Simulation summary

| crystal | symmetry | system | theory | Sharvin conductance per unit area through the (0001) plane [×10¹⁵ S/m²] | Sharvin conductance per unit area through the (10-10) plane [×10¹⁵ S/m²] | Sharvin conductance per unit area through the (11-20) plane [×10¹⁵ S/m²] | Sharvin conductance per unit area through the (10-11) plane [×10¹⁵ S/m²] |
|---|---|---|---|---|---|---|---|
| vanadium aluminum carbide MAX phase | P6_3/mmc | r2SCAN structure | HSE06 | 0.321 | 0.767 | 0.767 | 0.758 |